Compound, Space group, Case, Theory, Electron effective mass [m₀]
Rh2BiPS2, P21, -, mBJ, 0.42
Cd4TeSe3, P-43m, -, GGA-PBEsol, 0.04
HfTeSe4, P2/m, "free-standing 2D crystal, 4-layer slab", vdW-DF2, 0.16
K4AuCuAs2, C2/m, -, GGA-PBEsol, 0.36